formula	space group	system	theory	remark	result
hexagonal Ba3Sr	P-6m2, no. 187	(11-20) surface, 4.3 Å slab	r2SCAN	-	avg. NN distance rNN 4.427 Å; vertical distance between the film's topmost and bottommost nuclei 2.602 Å; shortest interatomic contact 4.395 Å
tetragonal Sc2NiAl	P4/mmm, no. 123	(110) surface, 9.1 Å slab	LDA	-	calculated band gap 0.0 eV
cubic Y6Al2N	Fm-3m, no. 225	-	SCAN+rVV10	-	N(E) within ~0.2 eV of EF 0.792 states/eV per atom
orthorhombic La2PdAs	Cmcm, no. 63	(001) surface, 8.7 Å slab	rMS-RPBEl	doubtful: it includes the strain energy of another functional's geometry	surface energy 1.0 J m-2
trigonal LiZrSe2	P-3m1, no. 164	-	HSE06	doubtful: it includes the strain energy of another functional's geometry	E_form -1.5 eV per atom
monoclinic In2GaAl5As8	Pm, no. 6	Ge_{Al} (site 5 of 5), substituted fraction x = 1/10	HLE17	-	calculated widest gap in the density of states around EF 0.558 eV; calculated highest occupied to lowest unoccupied eigenvalue gap 0.000 eV
tetragonal Y4N3	I4/mmm, no. 139	(100) surface, 7.3 Å slab	r2SCAN	-	electron work function 2.1 eV
orthorhombic ErSnGe	Cmcm, no. 63	-	r2SCAN	-	N(E) within ~0.2 eV of EF 1.514 states/eV per atom; spin polarization near the Fermi level -74.78 %; largest atomic spin magnetic moment 2.917 μB